Computed values

a short-circuited Mo(110)/Hf0.5Zr0.5O2(001)/Mo(110) capacitor with a polar Pca2_1 film (bcc molybdenum constrained to the film's in-plane cell, ordered alloy 8 cationic layers thick, one domain, sharp interfaces, 1/2 surplus hydrogen per outer-layer cation on the top-electrode side, polarization defined against cubic fluorite and pointing away from that side) was studied in r2SCAN+rVV10 (remark: not checked against measurements), where its out-of-plane polarization Pz of the film's central structure, evaluated at zero field with cubic fluorite as the reference equals 54.1 μC/cm2, its mid-film electric displacement equals 53.8 μC/cm2, its relative change in out-of-plane lattice spacing from bulk to film center at the same in-plane lattice equals 0.0 % and its average out-of-plane polar off-centering of cations relative to anions in the bulk equals 0.29 Å.